Computed values

When GeNbY in No. 129 is calculated with DFT-r2SCAN, the DOS within ~0.2 eV of E_F is 1.015 states/eV per atom, the Drude plasma energy ħω_p averaged over directions is 3.285 eV, the Drude ħω_p (ab-plane component) is 3.374 eV, the intraband plasma frequency ω_p (E ∥ c) is 3.100 eV, the ρ_0λ averaged over transport directions is 12.12 10⁻¹⁶ Ω m² and the bulk resistivity × MFP, basal plane is 12.37 10⁻¹⁶ Ω m².